GGA-PBEsol gives orthorhombic Ag12Sn3Sb in Pmm2 a DOS within ~0.4 eV of E_F of 0.251 states/eV per atom.
DFT-LDA predicts that cubic Mn4Ni3Pd in Im-3m has a DOS within ~0.4 eV of E_F of 0.912 states/eV per atom and a largest single-site spin moment (m_max) of 3.022 μ_B.
TPSS predicts that orthorhombic NbW3Se8 in Imm2 (remark: doubtful) has a DOS within ~0.4 eV of E_F of 0.263 states/eV per atom.
r2SCAN meta-GGA gives cubic NiS in F-43m a DOS within ~0.4 eV of E_F of 0.977 states/eV per atom and a Γ-point frequency of the computational cell's topmost phonon branch of 347.5 1/cm.
DFT-LDA gives orthorhombic Ta2WMoAl12 in Pmmm (remark: doubtful) a DOS within ~0.4 eV of E_F of 0.375 states/eV per atom.
GGA-PBEsol gives MnGa4 in Im-3m (+1.2% biaxial strain in the (001) plane) (remark: doubtful) a DOS within ~0.4 eV of E_F of 0.371 states/eV per atom.
r²SCAN+rVV10 gives NiCo3Si8 in Cmmm a DOS within ~0.4 eV of E_F of 0.247 states/eV per atom.
rSCAN predicts that tetragonal LiPbTiH6 in P4/nmm has a DOS within ~0.4 eV of E_F of 0.234 states/eV per atom, a spin polarisation of the electronic states near the Fermi level of 80.04 % and a largest single-site spin moment (m_max) of 0.770 μ_B.
DFT-LDA predicts that trigonal Re4SeTe7 in P3m1 has a DOS within ~0.4 eV of E_F of 0.849 states/eV per atom.
GGA-PBEsol predicts that monoclinic Sn6SiC5 in Cm has a DOS within ~0.4 eV of E_F of 0.259 states/eV per atom.
r2SCAN meta-GGA predicts that monoclinic CoSb2 (+2.4% uniaxial strain parallel to [100]) has a DOS within ~0.4 eV of E_F of 0.235 states/eV per atom, an E_strain of 5.791 meV/atom and a uniaxial stress σ (positive in tension) of 4.140 GPa.
BLYP predicts that tetragonal Ca3AsBiO7 in I4mm (cell parameters taken from Ca3AsTaO7) has a DOS within ~0.4 eV of E_F of 0.123 states/eV per atom.